Simulation summary

At the HSE06 level, the tetragonal AlInP<sub>2</sub> (112) [zincblende (110)]/tetragonal ZnSnP<sub>2</sub> (110) interface, fit 2 (remark: not checked against measurements) shows a valence band offset (AlInP<sub>2</sub> relative to ZnSnP<sub>2</sub>) of -0.28 eV and a conduction band offset (AlInP<sub>2</sub> relative to ZnSnP<sub>2</sub>) of 0.19 eV.
At the r2SCAN+rVV10 with dielectric-dependent hybrid r2SCAN band edges level, the zinc-blende ZnTe (100)/cubic InP (100) interface, fit 2 shows a valence band offset (ZnTe relative to InP) of 0.53 eV.
At the r2SCAN+rVV10 with HSE06 band edges level, the cubic LiI (100)/cubic SiGe (110) interface shows a valence band offset (LiI relative to SiGe) of -2.05 eV and a conduction band offset (LiI relative to SiGe) of 1.91 eV.
At the r2SCAN+rVV10 with HSE06 band edges level, P-3m1 La2O2S(01-11) on I4mm BaSrTi2O6(110) [perovskite (100)] shows a valence band offset (La<sub>2</sub>O<sub>2</sub>S relative to BaSrTi<sub>2</sub>O<sub>6</sub>) of 1.25 eV and a conduction band offset (La<sub>2</sub>O<sub>2</sub>S relative to BaSrTi<sub>2</sub>O<sub>6</sub>) of 2.03 eV.
At the r2SCAN+rVV10 with HSE06 band edges level, the zinc-blende ZnTe (110)/trigonal HfS<sub>2</sub> (0001) interface shows a valence band offset (ZnTe relative to HfS<sub>2</sub>) of 1.32 eV and a conduction band offset (ZnTe relative to HfS<sub>2</sub>) of 1.51 eV.
At the r2SCAN+rVV10 with HSE06 band edges level, the trigonal CaMg<sub>2</sub>N<sub>2</sub> (0001)/tetragonal Ca<sub>4</sub>As<sub>2</sub>O (001) interface shows a valence band offset (CaMg<sub>2</sub>N<sub>2</sub> relative to Ca<sub>4</sub>As<sub>2</sub>O) of -0.67 eV and a conduction band offset (CaMg<sub>2</sub>N<sub>2</sub> relative to Ca<sub>4</sub>As<sub>2</sub>O) of 0.77 eV.
According to r2SCAN+rVV10 with HSE06 band edges, the orthorhombic Rh<sub>2</sub>S<sub>3</sub> (100)/cubic GaSb (100) interface has a valence band offset (Rh<sub>2</sub>S<sub>3</sub> relative to GaSb) of -0.52 eV and a conduction band offset (Rh<sub>2</sub>S<sub>3</sub> relative to GaSb) of 0.01 eV.
According to r2SCAN+rVV10 with HSE06 band edges, the rhombohedral Sr<sub>2</sub>NBr (0001)/trigonal BiPO<sub>4</sub> (0001) interface has a valence band offset (Sr<sub>2</sub>NBr relative to BiPO<sub>4</sub>) of 3.19 eV.